DFT results

Compound & System & Method & Remark & Harmonic wavenumber (intensity-weighted mean) [cm-1] \\
\hline
(101)-oriented alpha-cristobalite SiO2 with 4.9 Q3 Si-OH surface sites per nm² & band of the Si-O stretch of OH bonded to Si (mixed with the motion of the slab's own bonds; 3 modes per cell) at the reacting site after the step Ga-O-H* + HfCl4 → Ga-O-HfCl3* + HCl (earlier: GaMe3 binds at O-H and loses Me as CH4, then H2O replaces the grafted group's Me with OH, releasing CH4 (twice)), A_cell = 1.6 nm² & DFT (PBEsol) & such values missed their lab check in r2SCAN+rVV10; another conformer than in r2SCAN+rVV10; the product may have lower forms & 956 \\